With NEVPT2, we obtain for ZnTa2O6 (Pbcn) a position of the ³T_2(³F) band of Ni²⁺ of 0.88 eV, an E(³T_1(F)) of Ni²⁺ of 1.51 eV and a Ni(II) ³T1(P) d–d band energy of 3.16 eV.